According to PBEsol ΔSCF on r2SCAN+rVV10 geometries, an In atom (in C4H10In; bonded to 2 C, and to 2 O of the surface) of reacted InEt3 (split into C4H10In (on O) and C2H5 (on In)) on InGaZnO4 (amorphous, bare surface) (surface concentration Γ = 0.86 nm⁻²) (remark: its lab check passed, but had no case like this; one small patch, and a learned potential made the glass; other products may be lower) has an In 3d5/2 BE shift from the substrate signal of -0.15 eV.
At the PBEsol ΔSCF on r2SCAN+rVV10 geometries level, a surface In atom (bonded to 5 O; 1.5 Å below the adsorbate-free surface's top heavy atom) beside the adsorbed product of the step OH* + aniline → NHPh* + H2O on surface-hydroxylated bixbyite-structured In2O3(111) bearing 3.4 bridge-bonded OH per nm² (surface concentration Γ = 0.56 nm⁻²) (remark: the product may have lower forms) shows an In 3d5/2 BE shift from the substrate signal of 0.25 eV.
According to PBEsol ΔSCF on r2SCAN+rVV10 geometries, a surface In atom (bonded to 3 P, and to F of the adsorbate; 0.3 Å below the adsorbate-free surface's top heavy atom) beside reacted XeF2 (split into Xe (with no bond to the surface), F (on P) and F (on In)) on clean (110)-oriented InP surface (surface concentration Γ = 0.68 nm⁻²) (remark: its lab check passed, but had no case like this; other products may be lower) has an In 3d5/2 BE shift from the substrate signal of -0.18 eV.
At the PBEsol ΔSCF on r2SCAN+rVV10 geometries level, an In atom (in C2H6In; bonded to 2 C, and to O of the surface) of reacted InMe3 (split into C2H6In (on O) and CH3 (on Si)) on dried amorphous SiO2, with strained, exposed Si and 1.4 free OH per nm² (coverage 0.69 per nm²) (remark: not checked against measurements; one small patch, and a learned potential made the glass; the surface is metastable, as it has a lower form; other products may be lower) shows an In 3d5/2 core-level shift vs. In bonded to 3 C in gas-phase TMIn of 0.50 eV.